We ran r2SCAN on triclinic Ge2N [P-1, No. 2] and found that its calculated density is 5.14 g cm⁻³ and its energy above the convex hull of competing phases is 91 meV per atom.
When orthorhombic TiV4As3 [Pnma, No. 62] is calculated with PBEsol, the calculated electronic band gap is 0.00 eV.
We ran r2SCAN on orthorhombic LaHfNbO5 [Cmc21, No. 36] and found that its average volume per atom is 13.6 Å³ per atom.
When CoC4 [Fmmm] is calculated with r2SCAN+rVV10 (remark: the magnetic order is undecided), the maximum local magnetic moment is 0.86 μ_B, the saturation magnetic polarisation Js is 0.22 T, the Fermi-level spin polarization magnitude is 1 % and the energy of the lowest non-ferromagnetic order relative to the ferromagnetic state is 0.0 meV per magnetic atom.